Computed values

compound; space group; system; functional; remark; result
HgGeSe; C2/m; electron carriers; r²SCAN + spin-orbit coupling; The undoped crystal's own electrons and holes change the coefficient by 10 μV/K or more up to 10²¹ per cm³ at 300 K, up to 10²¹ at 600 K and up to 10²¹ at 900 K, and the second set's often at heavier doping and lower temperature too. Those values hang on the overlap, and on giving electrons and holes the same relaxation time. r2SCAN can close a real gap. HSE06 gives these bands no gap; "900 K Seebeck coefficient when doped to 1e+18 carriers per cubic centimeter -40 μV K⁻¹; 900 K Seebeck coefficient when doped to 1e+19 carriers per cubic centimeter -40 μV K⁻¹; 900 K Seebeck coefficient when doped to 1e+20 carriers per cubic centimeter -44 μV K⁻¹; 900 K Seebeck coefficient when doped to 1e+21 carriers per cubic centimeter -54 μV K⁻¹"
Ba6Te2Se3S; C2/m; at 600 K; r²SCAN+rVV10; -; "median MFP of heat-carrying phonons 17 nm; median group velocity of heat-carrying phonons 1.7 km/s; τ_median of heat-conducting phonons 8.2 ps"